Computed values

wolframite-type WNiO₄, arsenic incorporated on the oxygen sublattice (next to 2 Ni and 1 W), 1 of 16 replaced by HSE (remark: not the ground state) → theoretical widest band gap in the vicinity of the Fermi level 1.472 eV, theoretical gap between the highest occupied and lowest unoccupied levels 1.472 eV, net spin magnetisation per cell 7 μ_B, max. atomic spin moment ms 1.763 μ_B [experimental value: undoped WNiO4 (wolframite, P2/c): band gap 2.97 eV]
SnGe₅Si₈ [Cm, #8] by r²SCAN → theoretical widest band gap in the vicinity of the Fermi level 0.432 eV, theoretical gap between the highest occupied and lowest unoccupied levels 0.432 eV
Al₄Sc₄SO₁₁ [P1, #1], middle dopant pair by RS-DDH → theoretical widest band gap in the vicinity of the Fermi level 5.848 eV, theoretical gap between the highest occupied and lowest unoccupied levels 5.848 eV
double perovskite YBa₂SbO₆, titanium incorporated on the yttrium sublattice, 1 of 4 replaced by r²SCAN (remark: doubtful) → theoretical widest band gap in the vicinity of the Fermi level 2.989 eV
ordered MgS₀.₂Se₀.₈ [Immm, #71], arsenic incorporated on the sulfur sublattice, 1 of 7 replaced by AM05 → theoretical widest band gap in the vicinity of the Fermi level 1.302 eV, theoretical gap between the highest occupied and lowest unoccupied levels 0.177 eV
Bi2Si3O9 [P63/m], In substituting for Si, 1 in 6 by HSE → theoretical widest band gap in the vicinity of the Fermi level 4.711 eV, theoretical gap between the highest occupied and lowest unoccupied levels 0.000 eV
Mn₃Cr₃O₈ [C2/m, #12] by r2SCANh (remark: not the ground state) → theoretical widest band gap in the vicinity of the Fermi level 1.459 eV, theoretical gap between the highest occupied and lowest unoccupied levels 1.459 eV, max. atomic spin moment ms 4.210 μ_B
Na2CaZn2O4 [C2/m], neutral Li interstitial, 27-atom cell by SCAN → theoretical widest band gap in the vicinity of the Fermi level 2.117 eV, theoretical gap between the highest occupied and lowest unoccupied levels 0.000 eV